Calculated properties

Compound & Symmetry & System & Theory & Remark & Highest phonon wavenumber at q = 0 (without LO–TO splitting) [1/cm] \\
\hline
In$_{4}$AuPd$_{2}$ & C2/m, no. 12 & shear strain of +1.5% between the [010] and [001] directions & r²SCAN & doubtful: the k-mesh, or the interpolation on it, may be too coarse; without LO-TO splitting & 165 \\
NaGeO$_{6}$I & P312, no. 149 & -3% (0001) biaxial strain & HSE & without LO-TO splitting & 766 \\
Ga$_{4}$N$_{3}$As & P3m1, no. 156 & [1$\bar{1}$00] axis strained uniaxially by +3% & PET-MAD-S 1.6 (machine-learned potential) & without LO-TO splitting & 659 \\
Ca4SbTe2Cl & I4/mmm & - & GGA-PBEsol & without LO-TO splitting & 192 \\